Simulation summary

[HISS] HfSnSSe3 (space group No. 156), at 1.5 GPa: computed minimum direct band gap = 1.950 eV
[GGA-PBEsol] ordered WSi1.75Ge0.25 (space group No. 44): volume per atom = 14 Å³ per atom
[HSE] TiRhSi (space group No. 194): density of states N(E) averaged over approximately EF ± 0.2 eV = 0.422 states/eV per atom, shear modulus (VRH average) = 69.82 GPa, modulus of elasticity (Hill average) = 188.6 GPa, c11 = 368.5 GPa, c12 = 172.4 GPa, c13 = 137.1 GPa
[PBEsol+DMFT] Ta2Mo2S7Se (space group P3m1): maximum long-time d-shell magnetic moment in the paramagnetic phase = 0.152 μ_B, largest instantaneous d-shell moment m_inst = 1.802 μ_B, quasiparticle mass enhancement factor m*/mb = 1.062